DFT results

compound; symmetry; system; theory; remark; result
Sc(NH2)⁻ + NH2 channel of dissociative attachment to Sc(NH2)2 in the gas phase; -; -; PBE0-D3(BJ)//ωB97X-D3(BJ); not checked against measurements; reaction threshold energy from thermochemistry at 0 K 3.39 eV
cubic Cu; Fm-3m; freestanding 0.72-nm-thick (100)-oriented thin film, 4 atomic layers, with 7.8 O atoms/nm² adsorbed in an ordered layer on the top face, 300 K, current along [011]; r2SCAN meta-GGA; not checked against measurements; "ballistic conductance per unit width at E − EF = -0.2 eV 6.37 G₀/nm; ballistic conductance per unit width at E − EF = -0.1 eV 7.09 G₀/nm; ballistic conductance per unit width at E − EF = +0.1 eV 8.01 G₀/nm; ballistic conductance per unit width at E − EF = +0.2 eV 8.39 G₀/nm"